B-Ta2O5 (space group C2/c), interstitial Ar, in the growth that favours it most, with chemical potentials relative to the elements of 0 eV for Ar by r2SCAN with HSE06 band edges (remark: a lower state may be missing; not checked against measurements) => formation energy with Fermi level at valence band top (charge +2) 1.75 eV, formation energy with Fermi level at valence band top (charge +1) 3.57 eV, formation energy with Fermi level at valence band top (charge 0) 4.93 eV, formation energy with Fermi level in mid gap 4.93 eV